DFT results

| Formula | Case | Method | Remark | Result |
|---|---|---|---|---|
| O3* → O2* + O* on Ir(111) precovered with 9.7 O/nm² | surface cell area 1.03 nm² | rev-vdW-DF2 | this method missed its lab check on clean surfaces' barriers; the layer rearranges into a higher form than its reference, and a lower one may exist; it may split as it lands; the search may have missed a lower arrangement of the layer; the barrier may be too low, as DFT didn't follow the whole path | activation energy from the adsorbed reactant 0.02 eV |
| amorphous TiO2 with 4.1 OH per nm² | reaction O-H* + MoCp2H2 → O-MoH(C5H5)2* + H2 (MoCp2H2 = bis(cyclopentadienyl)dihydridomolybdenum), 1.46 nm² cell, gas at 10 Pa | transition-state theory on optB88-vdW//r2SCAN+rVV10 | not checked against measurements; one patch of a glass that a learned potential made | log10 of the rate coefficient for desorption of the gaseous product in s⁻¹ at 250 °C 12.4 |